Simulation summary

Compound  Symmetry  Case  Method  Remark  Calculated bandgap [eV]
Co$_{3}$PO$_{8}$  R$\bar{3}$m  at 20 gigapascals  DFT (LDA)  -  0.00
U$_{2}$RuGa$_{8}$  P4/mmm  +2.4% [001] uniaxial strain  PBEsol+SOC  not the ground state; doubtful  0.00
HfCuGa  P$\bar{6}$2m  -  DFT-HSE06  -  0.00
Tl$_{2}$CdPbS$_{4}$  I$\bar{4}$2m  -  revPBE0  -  1.99
Ca$_{2}$Pt$_{2}$Al  Immm  +1.5% [001] uniaxial strain  DFT-HSE06  -  0.00
Pd3TeSSe4  P3m1, No. 156  (0001) plane strained biaxially by +1.5%  DFT (LDA)  -  0.00
NiZrO$_{3}$  R$\bar{3}$  -  DFT-HSE06  -  4.68
Ga$_{2}$Al$_{3}$AsSb$_{4}$  Cm  +2% [010] uniaxial strain  sX-LDA  -  0.73
CeAs$_{5}$  P2$_{1}$/m  -  DFT-HSE06  -  0.00
C$_{8}$H$_{20}$Cu$_{2}$I$_{2}$N$_{4}$S$_{4}$  P$\bar{1}$  (010) in-plane biaxial strain of +1.5%, no out-of-plane cell relaxation  SOGGA  -  2.00
CuAgHgSiS$_{4}$  I$\bar{4}$  -  DFT-HSE06  -  1.58
YOBr  P4/nmm  -  HSE06+D3  -  5.82
Sn$_{3}$As$_{4}$  P$\bar{4}$3m  at 1 gigapascals  DFT-PBEsol  -  0.42
BaSnS3  Cmcm  -  HSE12+SOC  -  1.23
ZrSnSe$_{2}$Te$_{2}$  P$\bar{3}$m1  -  DFT (LDA)  -  0.00
Sr$_{3}$CoC$_{3}$P$_{2}$N  Pm  -  SCAN0  -  1.48